DFT results

[harmonic transition-state theory on optB88-vdW//rev-vdW-DF2] the reaction Ru(tmm)(CO)3* → Ru(CH2C(CH)CH2)(CO)3* + H* on Ru(0001) precovered with 7.5 CO per nm², 1.59 nm² cell, tmm: trimethylenemethane (remark: the same calculation in rev-vdW-DF2 missed its lab check on clean surfaces' barriers; may be too fast, as any rise to the separated fragments isn't counted): log10 of the forward rate constant in s⁻¹ at 200 °C = 9.2, log10 of the forward rate constant in s⁻¹ at 300 °C = 9.9, log10 of the forward rate constant in s⁻¹ at 400 °C = 10.4, log10(sr) at 300 °C, with sr the reactive sticking coefficient without blocking by the layer = 0.0
[harmonic transition-state theory on rev-vdW-DF2] SiH(CH3)3* → Si(CH3)3* + H*, Ir(111), 2.5 Me-amd nm⁻² precoverage, 1.61 nm² cell, Me-amd: N,N'-dimethylacetamidinate (remark: this method missed its lab check on clean surfaces' barriers; the path may rise further; only an estimate, as no saddle converged; may be too fast, as any rise to the separated fragments isn't counted): log10 of the forward rate constant in s⁻¹ at 200 °C = 11.9, log10 of the forward rate constant in s⁻¹ at 300 °C = 12.0, log10 of the forward rate constant in s⁻¹ at 400 °C = 12.1, log10(sr) at 300 °C, with sr the reactive sticking coefficient without blocking by the layer = -0.2
[harmonic transition-state theory on rev-vdW-DF2] the reaction NH3* → NH2* + H* on Rh(211) precovered with 1.7 (EtCp) per nm², 1.78 nm² cell (remark: this method missed its lab check on clean surfaces' barriers): log10 of the forward rate constant in s⁻¹ at 200 °C = 4.0, log10 of the forward rate constant in s⁻¹ at 300 °C = 5.4, log10 of the forward rate constant in s⁻¹ at 400 °C = 6.4, log10 kb (s⁻¹ per site, unit coverages) at 300 °C = 1.6
[harmonic transition-state theory on optB88-vdW//rev-vdW-DF2] the reaction Mo(CH2CHCH2)Cp(CO)2* + O* → Mo(CH2CHCH2)Cp(CO)* + CO2* on Mo(111) (remark: the same calculation in rev-vdW-DF2 missed its lab check on barriers; the barrier may be far too high, as the path may not begin at the reactant's lowest pose; only an estimate, as no saddle converged): log10 k_fwd (s⁻¹ per site, unit coverages) at 200 °C = -4.9, log10 k_fwd (s⁻¹ per site, unit coverages) at 300 °C = -1.5, log10 k_fwd (s⁻¹ per site, unit coverages) at 400 °C = 0.9